| Formula | Space group | System | Functional | Remark | Effective mass of electrons [m_0] |
|---|---|---|---|---|---|
| Li1 Na1 Nb2 O6 | R3 | +1.5% biaxial strain in the (0001) plane | PW91 | doubtful: the k-points may have missed a band edge, or a crossing of bands | 1.18 |
| MoS2 | - | sheet | revTPSS | - | 0.47 |
| As2 Be1 La2 Te1 | P-6m2 | - | DFT-r2SCAN | - | 0.71 |
| Mg2TiO4 | P4122 | -4.5% biaxial strain in the (001) plane | DFT-r2SCAN | - | 2.65 |
| O2 Se1 Y2 | P-3m1 | -1% uniaxial strain along [0001] | DFT-PBEsol | - | 0.62 |
| As1 Ga3 P1 Sb1 | Imm2 | - | DFT-PBEsol | doubtful: the gap is so narrow that the bands may be inverted | 0.03 |
| ordered Hf0.4Zr0.6O2 | I4/mmm | -1% biaxial strain in the (001) plane | DFT-PBE | - | 0.83 |
| Hf2 K1 La1 O6 | Pmm2 | - | mBJ | doubtful | 7.94 |